Q: What does r2SCAN+U+rVV10 give for Mn5SnO12 in C2/m?
A: The shortest Mn–O distance is 1.91 Å and the shortest Sn–O distance is 2.05 Å.

Task: estimate the r2SCAN meta-GGA result for AgOsCl6 in P42/m.
Answer: shortest Os–Cl distance 2.30 Å and shortest Ag–Cl distance 2.64 Å

Q: What does r2SCAN+rVV10 give for intermetallic BaSrPtZn in R3m?
A: The shortest Pt–Zn distance is 2.57 Å, the shortest Sr–Zn distance is 3.22 Å and the shortest Ba–Pt distance is 3.34 Å.

Q: What does r2SCAN meta-GGA give for CuMn₄S₈ (copper manganese sulfide) in F4̄3m?
A: The shortest Cu–S distance is 2.25 Å and the shortest Mn–S distance is 2.35 Å.

Task: estimate the r2SCAN meta-GGA result for intermetallic Zr₁₀Ir₃Pt₃ in P6̄2m.
Answer: shortest Zr–Zr bond length 2.68 Å, shortest Zr–Ir distance 2.81 Å and shortest Zr–Pt distance 2.84 Å

Task: estimate the r2SCAN meta-GGA result for MnRh2Ir8 in C2/m.
Answer: shortest Ir–Ir bond length 2.68 Å, shortest Mn–Ir distance 2.70 Å and shortest Rh–Ir distance 2.70 Å

Q: What does r2SCAN+rVV10 give for Na2NdAcTe4 in P2/m?
A: The shortest Nd–Te distance is 3.19 Å, the shortest Na–Te distance is 3.22 Å and the shortest Ac–Te distance is 3.30 Å.

Task: estimate the r2SCAN+rVV10 result for C₈H₁₄Cl₄CuN₄S₂ in P1̄.
Answer: shortest N–H distance 1.02 Å, shortest C–H distance 1.08 Å, shortest C–N distance 1.32 Å, shortest C–C bond length 1.35 Å, shortest C–S distance 1.72 Å and shortest H–Cl distance 2.16 Å

Q: What does r2SCAN meta-GGA give for Ni14GaP in P4/mmm?
A: The shortest Ni–Ni bond length is 2.44 Å, the shortest Ni–P distance is 2.45 Å and the shortest Ni–Ga distance is 2.48 Å.

Task: estimate the r2SCAN meta-GGA result for intermetallic Mn₂CoPt₈ in C2/m.
Answer: shortest Mn–Pt distance 2.69 Å, shortest Co–Pt distance 2.70 Å and shortest Pt–Pt bond length 2.71 Å

Task: estimate the r2SCAN meta-GGA result for GeIrSe in P2₁/c.
Answer: shortest Ge–Ir distance 2.40 Å and shortest Ir–Se distance 2.54 Å

Task: estimate the r2SCAN+rVV10 result for intermetallic PdAu₂Bi₄ in C2/m.
Answer: shortest Au–Bi distance 2.83 Å and shortest Pd–Bi distance 2.84 Å